cubic BeCs$_2$SiO$_4$ (F$\bar{4}$3m, cubic) by DFT (r2SCAN) → density 5.27 g/cm³, energy above competing phases 55 meV/atom, cohesive energy 5.21 eV/atom
tetragonal Sc$_2$ThCaSi$_2$ (P4/nmm, tetragonal) by DFT (r2SCAN) → density 4.79 g/cm³, energy above competing phases 60 meV/atom, cohesive energy 4.83 eV/atom, states at Fermi level 0.68 per eV per atom
Heusler InMnPd$_2$ by DFT (r2SCAN) → density 9.80 g/cm³, energy above competing phases -4 meV/atom, cohesive energy 4.02 eV/atom, states at Fermi level 0.41 per eV per atom
tetragonal Be$_4$BaSi$_3$ (P4/mmm, tetragonal) by DFT (r2SCAN) → density 3.20 g/cm³, energy above competing phases 233 meV/atom, cohesive energy 3.84 eV/atom, states at Fermi level 0.33 per eV per atom
Cu6Ga4S9 (Cm) by DFT (LDA) → density 4.82 g/cm³, states at Fermi level 0.00 per eV per atom
monoclinic calcium gallate (P2/c, monoclinic) by DFT (r2SCAN) → density 4.88 g/cm³, cohesive energy 5.15 eV/atom
cubic Ti$_2$In$_2$O$_7$ (Fd$\bar{3}$m, cubic) by DFT (r2SCAN) → density 5.91 g/cm³, energy above competing phases 111 meV/atom, cohesive energy 5.64 eV/atom
monoclinic Tl$_2$NaPO$_4$ (P2$_1$/m, monoclinic) by DFT (r2SCAN) → density 6.69 g/cm³, energy above competing phases 16 meV/atom, cohesive energy 4.38 eV/atom